First-principles data

PBEsol ΔSCF on r2SCAN+rVV10 geometries run on adsorbate-free Rh(111), C atom (bonded to 3 H and N; one of 8 alike) of intact adsorbed Hf(NMe2)4, surface coverage 1.01 nm⁻² (remark: not checked against measurements) finished: core-level C 1s binding-energy shift (relative to C bonded to 3 H and N in gaseous Hf(NMe2)4, a mean over 8 such atoms, after adding the adsorbate-free surface's work function) = -0.34 eV
RPBE run on S at a (10-13)[1-210] STGB in hcp Ru, 1.5 at/nm² of solute (remark: the same calculation in r2SCAN missed its lab check) finished: lowest segregation energy E_seg,min with respect to the most stable solute site in bulk Ru (negative if bound) = -1.25 eV